Compound, System, Theory, Remark, Result
"Si(100)-(2×1), with one H on each dimer atom versus amorphous SiO2 with 4.1 OH per nm²", "initial uptake of tricarbonyl(trimethylenemethane)ruthenium after the inhibitor acetic acid (100 Pa; a layer with a one-molecule gap in each cell wherever it stays), precursor at 10 Pa", transition-state theory on r²SCAN+rVV10 (no better than guessing on published processes), "this method missed its lab check on sticking probabilities; first steps on ideal surfaces, not a film's selectivity; one patch of a glass that a learned potential made; the limits are for a further step that takes 1 s or no time; the reference surface relaxed to a lower form; the slab has a lower form; this approach missed its lab check on selectivity; uptake on H-terminated Si is rough", lower bound for the base-10 logarithm of the ratio of uptake rates on H-passivated Si versus SiO2 at 250 °C -2.0; upper bound on log₁₀[r_uptake(H-terminated Si)/r_uptake(SiO2)] at T = 250 °C 0.3
polar orthorhombic (Pca21) ZrO2 with Ge on 3.12% of the cation sites and uncompensated vacancies on 1.56% of the O sites, "stress-free, one quasi-random Zr31GeO63 cell, uniform polarization reversal with the polar and spacer layers swapping roles", HSE06 on r²SCAN+rVV10 geometries, the band's highest image may be no saddle, theoretical E_gap (at the transition state) 3.65 eV